Simulation summary

ordered Cd0.25Hg0.25Zn0.5Se (Cm) was studied in HSE06 hybrid DFT, where its distance from cadmium to the closest atom in its first coordination shell equals 2.636 Å and its maximum first-shell bond length around cadmium equals 2.645 Å.
the manganese scandium oxide MnSc2O (R3m) was studied in SevenNet-l3i5 (machine-learned potential) (remark: doubtful: it relaxed to a cell whose proportions differ from the given one's by over 8%), where its lowest Γ-point phonon frequency excluding acoustic modes (imaginary reported as negative) equals 105.6 1/cm.
ordered Cs0.2Rb0.8I0.4Cl0.6 (Immm) was studied in PET-OMAD-S (machine-learned potential), where its Hill shear modulus equals 6.00 GPa, its E_Hill equals 15.44 GPa, its highest phonon frequency at q = 0 for the cell used in the calculation equals 133.0 1/cm, its enthalpy of mixing ΔH_mix from the Immm end members CsRb4I5 and CsRb4Cl5 equals 26.05 meV per atom, its ν_VRH equals 0.286 and its polycrystalline longitudinal elastic wave velocity vl equals 2.451 km/s.
Within r2SCAN meta-GGA, the silver mercury lead telluride Ag2HgPbTe4 (I-42m) is found to have a lowest Γ-point phonon frequency excluding acoustic modes (imaginary reported as negative) of 23.17 1/cm.
LaPbSbO6 (P312) (+1% biaxial strain in the (11-20) plane) was studied in r2SCAN meta-GGA, where its lowest Γ-point phonon frequency excluding acoustic modes (imaginary reported as negative) equals 93.75 1/cm, its relative permittivity εr (electronic contribution, averaged over directions) equals 4.091 and its orientationally averaged refractive index in the long-wavelength limit equals 2.023.
Within r2SCAN meta-GGA, the cesium telluride Cs2Te5 (C2/m) is found to have a ρ of 4.904 g cm⁻³, an avg. NN distance rNN of 3.139 Å, a unit-cell parameter a of 12.30 Å, a cell parameter along the b axis of 9.583 Å, a unit-cell edge length c of 5.852 Å and a cell angle beta (conventional cell) of 117.5 degrees.
CsRbK2ZnSb2 (R3m) was studied in PBEsol+U, where its reciprocal of the direction-averaged inverse hole effective mass equals 1.314 m0.
LiCuGa2Se4 (I-42m) was studied in HSE06 hybrid DFT, where its ΔHf equals -0.82 eV atom⁻¹.
Within r2SCAN meta-GGA, the zinc zirconium oxide Zn2ZrO4 (Imma) is found to have a calculated VBM–CBM gap of 2.73 eV.
WNbC2 (Pmm2) was studied in r2SCAN+rVV10, where its ΔHf equals -0.22 eV atom⁻¹.
Ba2Rh2Si3Ge3 (C2) was studied in BEEF-vdW, where its volume per atom equals 20.8 Å³ per atom.
Within r2SCAN meta-GGA, Rb4KH5 (R-3m) (-2% biaxial strain in the (0001) plane) (remark: without LO-TO splitting) is found to have a highest optical phonon frequency at Γ of 781 1/cm.
Within BEEF-vdW, Ni2In intermetallic (Fd-3m) is found to have an incompressibility of 123 GPa.
Within GGA-PBEsol, MgTiIrGa intermetallic (F-43m) is found to have a calculated lowest direct bandgap of 1.180 eV.
Within PET-OMAD-S (machine-learned potential), the magnesium tin sulfide Mg3SnS4 (P4/mmm) is found to have an elastic constant C44 of 32.72 GPa, a ν_VRH of 0.253, a polycrystalline longitudinal elastic wave velocity vl of 5.941 km/s, a polycrystalline transverse sound velocity of 3.416 km/s and an elastic-constant Debye temperature TD of 421.6 K.
Within r2SCAN+SOC, CuPtAl2 intermetallic (Cmmm) (remark: doubtful) is found to have a ⟨vF⟩ of 10.49 10⁵ m/s.